Simulation summary

[hybrid DFT (HSE06)] Er2CdS4 [Fd-3m] (remark: 4f levels left out): calculated minimum vertical gap between the valence and conduction bands = 2.09 eV, calculated SOC-corrected band gap = 2.04 eV; vs experiment: optical gap 1.8 eV (spinel, approximate, optical absorption)
[hybrid DFT (HSE06)] SnIr₂O₆ [P-31m]: calculated minimum vertical gap between the valence and conduction bands = 0.15 eV
[hybrid DFT (HSE06)] BaCaGa₄O₈ [Imm2]: calculated minimum vertical gap between the valence and conduction bands = 4.93 eV
[r2SCAN+rVV10] InGeS3 [P-31m]: calculated minimum vertical gap between the valence and conduction bands = 2.13 eV